- Mg2RuFeO6 in R3, R3 ordered phase, 54% dissimilar pairs: r2SCAN meta-GGA (remark: doubtful: the cells may be in different spin or electronic states, so their differences needn't come from the stated change) energy relative to the R3 order with 100% unlike pairs -77.74 meV/atom
- Na2ScInCl6 in R3, R3 ordered phase, 50% dissimilar pairs: WC (remark: doubtful: it includes the strain energy of another functional's geometry) energy relative to the R3 order with 100% unlike pairs -12.61 meV/atom
- ZnAl2SnO6 in R3, R3 ordered phase, 23% dissimilar pairs: SevenNet-l3i5 (machine-learned potential) energy relative to the R3 order with 100% unlike pairs 28.20 meV/atom
- RhFeNi2O6 in R3, R3 order with 50% unlike pairs: vdW-DF2 (remark: doubtful: it includes the strain energy of another functional's geometry) energy relative to the R3 order with 100% unlike pairs 4.191 meV/atom
- LiNaPb2Cl6 in R3, R3 ordered phase, 25% dissimilar pairs: HSE06 hybrid DFT energy relative to the R3 order with 100% unlike pairs 15.47 meV/atom
- NaLiTa2O6 in R3, R3 ordered phase, 23% dissimilar pairs: SG4 energy relative to the R3 order with 100% unlike pairs 198.0 meV/atom
- Mg2YAsO6 in R3, R3 ordered phase, 54% dissimilar pairs: MACE-MPA-0 (machine-learned potential) energy relative to the R3 order with 100% unlike pairs -32.72 meV/atom
- K2ScTlCl6 in R3, R3 order with 80% unlike pairs: DFT-LDA (remark: doubtful: it includes the strain energy of another functional's geometry) energy relative to the R3 order with 100% unlike pairs -3.348 meV/atom
- NaLu2NbO6 in R3, R3 ordered phase, 12% dissimilar pairs: MACE-MPA-0 (machine-learned potential) energy relative to the R3 order with 100% unlike pairs 120.8 meV/atom
- Mg2ScWO6 in R3, R3 ordered phase, 12% dissimilar pairs: revTPSS (remark: doubtful: it includes the strain energy of another functional's geometry) energy relative to the R3 order with 100% unlike pairs 162.2 meV/atom